DFT results

Within PBE+D3(BJ), Mg₂CdSn₅O₈ (Pm) (at 4 GPa) is found to have a V/N of 16 Å³ per atom.

Ge₂Sb₂Se₂Te₃ (Cm) (+2.4% biaxial strain in the (001) plane) was studied in SCAN, where its theoretical VBM–CBM gap equals 0.0 eV.